B2 VRu, under uniaxial strain of +2.4% in the [111] direction
functional: AM05
density of states within about 0.2 eV of the Fermi energy: 1.634 states/eV per atom
Fermi velocity averaged over the Fermi surface: 3.030 10⁵ m/s
strain energy: 6.584 meV per atom
stress along the uniaxial loading direction (positive for tension): 6.685 GPa

Nb<sub>5</sub>Se<sub>4</sub> (I4/m)
functional: r²SCAN+D3(BJ)
density of states within about 0.2 eV of the Fermi energy: 0.510 states/eV per atom

In2AsP (P4/mmm), +1.5% shear strain between [001] and [110]
functional: LDA
density of states within about 0.2 eV of the Fermi energy: 0.595 states/eV per atom

Ti<sub>3</sub>Sn (Pm-3m), at the lattice parameters of Sc<sub>3</sub>Sn
functional: WC
density of states within about 0.2 eV of the Fermi energy: 2.103 states/eV per atom
Fermi velocity averaged over the Fermi surface: 1.528 10⁵ m/s
DOS spin polarization near E<sub>F</sub>: -3.27 %
largest local spin magnetic moment μ<sub>spin</sub>: 0.676 Bohr magnetons

Mn<sub>2</sub>MoN (P-6m2)
functional: r²SCAN
density of states within about 0.2 eV of the Fermi energy: 0.782 states/eV per atom
Fermi velocity averaged over the Fermi surface: 2.790 10⁵ m/s
DOS spin polarization near E<sub>F</sub>: -20.47 %
largest local spin magnetic moment μ<sub>spin</sub>: 2.135 Bohr magnetons

Ti<sub>2</sub>NbWC<sub>3</sub> (Cm), +2.4% isotropic strain within the (001) plane
functional: GGA-PBEsol
remark: doubtful: the average over energy may be far from the value at the Fermi level itself, and can even change the other way
density of states within about 0.2 eV of the Fermi energy: 0.404 states/eV per atom

PdNiInSn (P4mm), at the lattice parameters of PdNiInBi
functional: GGA-PBEsol
density of states within about 0.2 eV of the Fermi energy: 0.406 states/eV per atom
Fermi velocity averaged over the Fermi surface: 6.488 10⁵ m/s

CoCuAl (I4mm), 8 GPa
functional: LDA
density of states within about 0.2 eV of the Fermi energy: 0.483 states/eV per atom
Fermi velocity averaged over the Fermi surface: 3.828 10⁵ m/s

La<sub>2</sub>AlO<sub>2</sub> (I4/mmm), at the lattice parameters of La<sub>2</sub>InO<sub>2</sub>
functional: HSEsol+SOC
density of states within about 0.2 eV of the Fermi energy: 0.646 states/eV per atom

D022 NbPd<sub>3</sub> (I4/mmm)
functional: HSE
density of states within about 0.2 eV of the Fermi energy: 0.327 states/eV per atom
Fermi velocity averaged over the Fermi surface: 6.153 10⁵ m/s

Ti<sub>2</sub>Ni<sub>3</sub>Si<sub>4</sub> (P-3m1)
functional: M06-SX
density of states within about 0.2 eV of the Fermi energy: 0.256 states/eV per atom

CoVO4 (Cmmm), +1% biaxial strain in the (100) plane
functional: r²SCAN
density of states within about 0.2 eV of the Fermi energy: 0.363 states/eV per atom
strain energy: 3.322 meV per atom
average in-plane normal stress (+ tensile, − compressive): 6.103 GPa

CoPtNiSi3 (Pmm2, orthorhombic), -3.6% uniaxial strain along [100], other dimensions held
functional: HSE
density of states within about 0.2 eV of the Fermi energy: 0.350 states/eV per atom

AgCuCd<sub>4</sub> (C2/m), at the lattice parameters of AgCuZn<sub>4</sub>
functional: HSE
density of states within about 0.2 eV of the Fermi energy: 0.159 states/eV per atom

BaSrCd<sub>2</sub> (R3m), at the lattice parameters of BaSrZn<sub>2</sub>
functional: SOGGA
density of states within about 0.2 eV of the Fermi energy: 1.055 states/eV per atom
Fermi velocity averaged over the Fermi surface: 2.609 10⁵ m/s

Sc3S2 (R-3m), -3% biaxial strain in the (10-10) plane
functional: LDA
density of states within about 0.2 eV of the Fermi energy: 0.950 states/eV per atom

Ti<sub>7</sub>Mo (P4/mmm)
functional: GGA-PBEsol
density of states within about 0.2 eV of the Fermi energy: 2.006 states/eV per atom

Sc<sub>3</sub>AsS (P2<sub>1</sub>/m)
functional: r²SCAN+SOC
density of states within about 0.2 eV of the Fermi energy: 0.544 states/eV per atom

RhPdIn<sub>2</sub> (Fm-3m)
functional: LDA (VWN)
density of states within about 0.2 eV of the Fermi energy: 0.540 states/eV per atom
Fermi velocity averaged over the Fermi surface: 6.481 10⁵ m/s

In<sub>4</sub>NP<sub>2</sub>Sb (P3m1)
functional: mBEEF
density of states within about 0.2 eV of the Fermi energy: 0.108 states/eV per atom

Gd<sub>3</sub>SnC (Pm-3m), at the lattice parameters of Gd<sub>3</sub>SnO
functional: GGA-PBEsol
density of states within about 0.2 eV of the Fermi energy: 0.461 states/eV per atom
DOS spin polarization near E<sub>F</sub>: -9.00 %
largest local spin magnetic moment μ<sub>spin</sub>: 6.844 Bohr magnetons

Co6BPb2 (P-62m)
functional: vdW-DF-cx
density of states within about 0.2 eV of the Fermi energy: 1.481 states/eV per atom
DOS spin polarization near E<sub>F</sub>: -73.12 %
largest local spin magnetic moment μ<sub>spin</sub>: 1.169 Bohr magnetons

Mn<sub>2</sub>Ga<sub>2</sub>Si (P-3m1)
functional: GGA-PBEsol
density of states within about 0.2 eV of the Fermi energy: 0.623 states/eV per atom
DOS spin polarization near E<sub>F</sub>: 31.09 %
G<sub>VRH</sub>: 63.56 GPa
Young's modulus (Voigt–Reuss–Hill average): 164.8 GPa
stiffness matrix element C11: 228.1 GPa
stiffness matrix element C12: 131.8 GPa

CoCu<sub>3</sub> (Cmmm)
functional: HSE
density of states within about 0.2 eV of the Fermi energy: 0.156 states/eV per atom
DOS spin polarization near E<sub>F</sub>: 30.84 %
largest local spin magnetic moment μ<sub>spin</sub>: 2.185 Bohr magnetons

Ag<sub>2</sub>InSbSe<sub>4</sub> (I-4m2)
functional: vdW-DF2
density of states within about 0.2 eV of the Fermi energy: 0.268 states/eV per atom

VCoGe<sub>2</sub> (P4/nmm)
functional: optB88-vdW
density of states within about 0.2 eV of the Fermi energy: 0.807 states/eV per atom

Zr<sub>3</sub>Pt (Cmcm)
functional: N12
density of states within about 0.2 eV of the Fermi energy: 1.058 states/eV per atom

MnCo<sub>5</sub> (Cmmm)
functional: GGA-PBEsol
density of states within about 0.2 eV of the Fermi energy: 1.506 states/eV per atom
DOS spin polarization near E<sub>F</sub>: -4.30 %
largest local spin magnetic moment μ<sub>spin</sub>: 2.332 Bohr magnetons

Rh<sub>2</sub>Al<sub>2</sub>Si (P-3m1)
functional: SCAN
density of states within about 0.2 eV of the Fermi energy: 0.372 states/eV per atom

Fe<sub>4</sub>CoPt<sub>3</sub> (P4/mmm)
functional: HSE
density of states within about 0.2 eV of the Fermi energy: 0.368 states/eV per atom
DOS spin polarization near E<sub>F</sub>: -47.11 %
largest local spin magnetic moment μ<sub>spin</sub>: 3.525 Bohr magnetons

HfCr<sub>3</sub>Al<sub>2</sub>C<sub>2</sub> (P3m1)
functional: HSE
density of states within about 0.2 eV of the Fermi energy: 0.270 states/eV per atom
G<sub>VRH</sub>: 139.7 GPa
Young's modulus (Voigt–Reuss–Hill average): 336.6 GPa
stiffness matrix element C11: 371.8 GPa
stiffness matrix element C12: 87.46 GPa
stiffness matrix element C13: 118.4 GPa

Cu3AsS2Se2 (Fmm2), +2.4% biaxial strain in the (100) plane, other dimensions held
functional: LDA
density of states within about 0.2 eV of the Fermi energy: 0.349 states/eV per atom